1. rutile SnO2, substitutional Zn on the Sn site neighboring substitutional N on the O site, charge +3: DFT (r2SCAN) net Bader charge of one tin atom located 3.8 Å from the centre of the defect 2.56 e, O Bader charge (mean of 2 atoms, 4.3 Å from defect centre) -1.26 e, net Bader charge of one oxygen atom located 4.6 Å from the centre of the defect -1.26 e